{"formula": "cubic diamond (C)", "case": "Be–Sn defect pair (Be_C–Sn_C), charge +1, spin 1/2, about Cs symmetry, nucleus: C with 4 C at 1.50 to 1.55 Å, 1.5 Å from the atom with the most spin, mean of 2 alike", "xc": "HSE06", "isotropic ¹³C hyperfine coupling a [MHz]": -7.57, "axial ¹³C hyperfine coupling b (A∥ = a + 2b) [MHz]": 1.25, "net spin on the atom (in its Voronoi cell) [electrons]": 0.003, "net s spin on the atom (in its PAW sphere) [electrons]": -0.001}
{"formula": "4H-SiC", "case": "P–Sc defect pair (P_Si–Sc_Si), 4H polytype, charge +1, spin 1/2, on the quasi-cubic site of Si and the quasi-cubic site of Si, about C1 symmetry, nucleus: C with 3 Si at 1.86 to 1.88 Å and 1 Sc at 2.15 Å, with the most spin", "xc": "DD-PBE0 on HSE06 geometries", "isotropic ¹³C hyperfine coupling a [MHz]": 46.3, "axial ¹³C hyperfine coupling b (A∥ = a + 2b) [MHz]": 45.6, "net spin on the atom (in its Voronoi cell) [electrons]": 0.472}